We ran r2SCAN+U on MoWMg₂O₆ [P2₁/c, No. 14] and found that its volume is 11 Å³/atom. When Ba2Y2Zn8O13 [Cm] is calculated with DFT (r2SCAN), the volume is 14 Å³/atom. We ran DFT (r2SCAN) on GaInMg₅ [C2/c, No. 15] and found that its volume is 22 Å³/atom. When ZnMgEu [P6̄2m, No. 189] is calculated with DFT (r2SCAN), the volume is 25 Å³/atom.